Computed values

Q: What does GGA-PBEsol give for InGaAlP3 (space group P3m1, #156) (biaxial ε∥ = +1%, (0001) plane) (remark: doubtful)?
A: The mean electronic dielectric constant ε∞ is 10.15 and the long-wavelength index of refraction (isotropic average) is 3.186.

Task: estimate the PBE+D3(BJ) result for an atomically thin sheet of Bi3Sb3SeS2Te6 (-1.6% in-plane biaxial strain) (remark: doubtful).
Answer: IP 4.89 eV

Q: What does WC give for TiWRu2 (space group P4/mmm)?
A: The DOS within ~0.2 eV of EF is 0.726 states/eV per atom and the mean Fermi velocity ⟨vF⟩ is 4.498 10⁵ m/s.

Q: What does LDA give for Ti2SiGe (space group Pmmm) (-3% uniaxial strain along [001])?
A: The cell volume per atom is 14.3 A^3/atom.